First-principles data

a freestanding (210)-oriented brookite (Pbca) TiO2 film 4 cation layers thick (Miller indices referred to a 9.2 × 5.4 × 5.1 Å cell, 7 H2O adsorbed per 73 Å² surface cell on each side) was studied in r2SCAN+rVV10 (remark: not checked against measurements), where its ⟨d_M–OH⟩ for surface μ_2-OH equals 1.98 Å, its mean net Bader charge of OH bridging 2 cations at the surface equals -0.60 e, its mean net charge (Bader) on surface H2O with no bonded cation neighbours equals 0.01 e, its average bond length d_avg between surface H2O and its 1 coordinating cation equals 2.16 Å and its average Bader charge of surface H2O bonded to 1 cation equals 0.03 e.